Computed values

HSE gives AgCu2Sn4(10-11) surface [R-3m] (thickness t = 3.7 Å) (remark: doubtful: it includes the strain energy of another functional's geometry) a surface energy of 0.51 J/m².
r²SCAN predicts that SrPd12 [Immm] has a density of states within about 0.4 eV of the Fermi level of 1.309 states/eV per atom.
HISS predicts that Ni2AgCuIn8(110) surface [P422] (thickness t = 4.6 Å) (remark: doubtful: it includes the strain energy of another functional's geometry) has a surface energy of 0.69 J/m².
r2SCAN+rVV10 predicts that Sr substituting for K (site 1 of 2) in KTe [P-62m] (1 in 18) (remark: doubtful: it includes the strain energy of another functional's geometry) has a substitution energy of -1.74 eV.
rVV10 gives a P-on-Se substitution (P_Se) (site 3 of 4) in Hf3TiSe4Te4 [P3m1] (sublattice concentration 1/12) a density of states within about 0.4 eV of the Fermi level of 0.342 states/eV per atom.
r²SCAN gives SrCa2Zn3(110) surface [P4/mmm] (thickness t = 5.2 Å) a density of states within about 0.2 eV of the Fermi level of 0.697 states/eV per atom.
HSE predicts that a neutral Sn-on-Ge antisite in Sn7Ge2Si7 [P2] (32-atom cell, from the pure elements) (remark: doubtful: it includes the strain energy of another functional's geometry) has a formation energy of 0.04 eV.
r2SCAN+D3(BJ) predicts that a neutral Cs vacancy in CsCdCl2Br [P4/mmm] (40-atom cell) (remark: doubtful: the moment doesn't fit the electron count, so bands are partly filled on this k-mesh) has a net spin moment of the cell of 0.895 μB and a largest spin moment on one atom of 0.050 μB.
HSE gives ScTaO4 [Pnc2] a computed band gap of 5.23 eV.
GGA-PBEsol predicts that Ti2V3Al [Amm2] has a density of states within about 0.4 eV of the Fermi level of 1.321 states/eV per atom, a shear modulus (Hill average) of 49.26 GPa, a Young's modulus (Hill average) of 132.8 GPa, a highest zone-centre vibration of the computed cell of 378.2 cm⁻¹, a Poisson's ratio (Hill average) of 0.348 and a longitudinal speed of sound in a polycrystal of 6.337 km/s.
GGA-PBEsol predicts that neutral interstitial B (B_i) in Hf2CrN3 [Immm] (periodic cell with 30 atoms) has a largest shift of a host atom of 0.659 Å.
HSE predicts that PbMgSnSe3 [C2] has a median energy of the optical transitions of 3.527 eV.
r2SCAN+rVV10 predicts that a Zr-on-Sc substitution (Zr_Sc) in CaMgScIn [F-43m] (sublattice concentration 1/8) has a density of states within about 0.4 eV of the Fermi level of 0.625 states/eV per atom.
GGA-PBEsol gives In3Ga2P5(100) surface [I-4m2] (thickness t = 8.0 Å) an ionization potential of 5.18 eV.
HISS gives MgRhSb(110) surface [F-43m] (thickness t = 8.7 Å) a work function of 4.23 eV.
GGA-PBEsol gives SrZn2Sn2 [P21/m] a volume of 23.6 Å³ per atom.